{"formula": "SiO2", "sg": "Fd-3m, No. 227", "xc": "rigid-ion Morse (force field)", "bulk modulus B [GPa]": 131, "expt.": "SiO2 (amorphous, silica glass): bulk modulus = 37 GPa"}
{"formula": "Hg4ZnSe5", "sg": "I-4m2", "xc": "DFT (PBE)", "volume per atom [Å³/atom]": 29.3}
{"formula": "rock-salt CdS", "sg": "Fm-3m", "xc": "DFT-LDA", "bulk modulus B [GPa]": 86, "expt.": "CdS (hexagonal, P63mc): bulk modulus = 61.4 GPa (single crystal, 293 K, Reuss value from single-crystal elastic constants)"}
{"formula": "ordered Sn0.5Si0.5O2", "sg": "Cmmm, No. 65", "case": "uniaxially strained by -1.6% along [100]", "xc": "GW (G0W0 from PBE)", "calculated energy band gap [eV]": 4.31}
{"formula": "Pb7S6Se", "sg": "C2/m, No. 12", "case": "uniaxially strained by +2% along [001]", "xc": "DFT (PBE)", "volume per atom [Å³/atom]": 27.7}
{"formula": "VTi4N5", "sg": "R-3m, No. 166", "case": "under biaxial strain of +1.5% in the (11-20) plane", "xc": "DFT (PBEsol)", "volume per atom [Å³/atom]": 9.3}
{"formula": "Cr4S3Se3", "sg": "R3", "case": "+1.6% uniaxial strain along [0001]", "xc": "r2SCAN meta-GGA", "directional harmonic mean hole mass ⟨1/m_h*⟩⁻¹ [m_0]": 0.308, "max. atomic spin moment m_s [Bohr magnetons]": 2.984, "E_strain [meV atom⁻¹]": 1.295, "uniaxial stress (tension positive) [GPa]": 1.412}
{"formula": "Zn5Ag5Sr2", "sg": "P6mm, No. 183", "case": "under biaxial strain of +1% in the (0001) plane", "xc": "DFT (PBE)", "a-axis length [Å]": 5.796, "unit cell dimension c [Å]": 8.668, "calculated density [g/cm^3]": 6.858, "average nearest-neighbour interatomic distance [Å]": 2.789, "minimum distance from Sr to its nearest neighbors [Å]": 3.347, "first-shell Sr bond distance (max.) [Å]": 3.674}
{"formula": "Cd2STe", "sg": "P3m1", "case": "+4.5% biaxial strain in the (0001) plane", "xc": "Stillinger-Weber (force field)", "volume per atom [Å³/atom]": 30.9}
{"formula": "ordered In0.5Ga0.5N", "sg": "P3m1, No. 156", "case": "[0001], [1-100] shear strain component = +1.2%", "xc": "PET-OMat-S+D3(BJ) (machine-learned potential)", "E_strain [meV atom⁻¹]": 0.379, "shearing stress (τ) [GPa]": 0.759}
{"formula": "ZnMgSSe", "sg": "P3m1, No. 156", "case": "uniaxially strained by -0.8% along [0001]", "xc": "DFT (PBEsol)", "static dielectric constant": 8.4}
{"formula": "LaYAl2O6", "sg": "P4/mmm", "xc": "PW91", "volume per atom [Å³/atom]": 10.6}